Calculated properties

## MgZnO2 (Pmc21) with Mo on 12.5% of the Mg sites (2.6×10²¹ cm⁻³), ordered alloy, periodic array of neutral dopants, at the undoped r2SCAN lattice, site symmetry 1, no spin-orbit coupling
TASK on r2SCAN geometries results
remark: not checked against measurements; the host is distorted throughout the cell; another form is close in energy, and other methods may prefer it
computed mean energy of the second-lowest majority-spin impurity band in the gap above the valence band edge: 2.50 eV
computed onset of the second-lowest majority-spin impurity band in the band gap above the VBM: 2.44 eV
computed E_max of the second-lowest majority-spin gap-state band above the VB edge: 2.55 eV
occupation of the second majority-spin in-gap impurity band counted up from the lowest: 100 %
Mo-projected weight of the second-lowest majority-spin impurity band within the bandgap: 67 %
percentage of the second-lowest-energy majority-spin dopant-induced gap band residing on atoms next to molybdenum: 19 %